Simulation summary

compound, system, theory, remark, result
"CoSi2(111) without adsorbates, its outer trilayer consisting of one Co plane between two Si planes", "Co atom (bonded to 4 C and Co, and to Si of the surface) of intact adsorbed Co2(CO)8, θ = 0.91 nm⁻²", r2SCAN+rVV10, "at best metastable, as a reacted form is lower", shortest Co-C bond distance 1.78 Å; longest Co–C bond length 1.95 Å; bond length d(Co-Co) 2.71 Å; length of the Co-Si bond to the substrate 2.41 Å; Δz above the uppermost heavy atom of the adsorbate-free surface 2.4 Å
clean Mo(110), "Co atom (bonded to 3 C and N, and to 3 Mo of the surface) of intact adsorbed Co(CO)3(NO), θ = 0.89 nm⁻²", r2SCAN+rVV10, -, shortest Co-C bond distance 1.76 Å; longest Co–C bond length 1.84 Å; r(Co-N) 1.88 Å; shortest adsorbate–surface Co–Mo distance 2.56 Å; largest Co(adsorbate)–Mo(surface) bond distance 2.62 Å; Δz above the uppermost heavy atom of the adsorbate-free surface 2.0 Å